crystal, symmetry, method, width of the hyperbolic range of photon energy [eV], chroma C*, lightness L*, redness a*, yellowness b*, least plasma energy over polarisations [eV]
LuCuAl, P-62m, r²SCAN, 0.00, 1, 78, 1, -1, 4.09
ScZnGa intermetallic, "P6_3mc, no. 186", r2SCAN+rVV10, 0.02, 8, 77, 3, 7, 1.67
FeCuAl3 intermetallic, "P3m1, no. 156", r²SCAN, 0.00, 2, 71, 0.00, -2, 3.87
Ag2Sb4Te3, "P-3m1, no. 164", r²SCAN, 0.00, 4, 86, 3, -3, 5.15